C8H7N3OS (space group P21/c); r2SCAN+rVV10; hole eff. mass (b direction) 1.7 m0; a-axis hole mass mh,a 14 m0
Y2ScNi (space group Pnma); r2SCAN meta-GGA; interband imaginary permittivity ε″ at 3 eV 12; interband imaginary permittivity ε″ at 5 eV 4.6
Pd3ZnB (space group Cc); r2SCAN meta-GGA; average partial charge on palladium by Bader partitioning -0.24 e; average partial charge on zinc by Bader partitioning 0.55 e; average partial charge on boron by Bader partitioning 0.18 e
ZnInMoO4 (space group Imma); r2SCAN+U; average Bader volume of Zn 11.5 Å³; average Bader volume of In 11.2 Å³; average Bader volume of Mo 12.1 Å³; average Bader volume of O 12.9 Å³
Y₃MnO₆ (space group Cmc2₁, no. 36); r2SCAN+U; splitting between the top valence band and the next same-spin band 0.33 eV
MnRh₆Ir (space group P4/mmm, no. 123); r2SCAN meta-GGA; plasma frequency 5.11 eV; RMS Fermi velocity 3.83 ×10⁵ m/s; electrical resistivity times electron MFP 8.04 ×10⁻¹⁶ Ω m²; min. plasma freq. 4.98 eV; maximum Drude plasma frequency 5.17 eV; resistivity × MFP along the best axis 7.66 ×10⁻¹⁶ Ω m²
CaInF₅ (space group C2/c, no. 15); r2SCAN meta-GGA; energy separation ΔE to the next valence band 0.00 eV
Ni₂RhCu₅ (space group C2/m, no. 12); r2SCAN meta-GGA; g(EF) 0.94 per eV per atom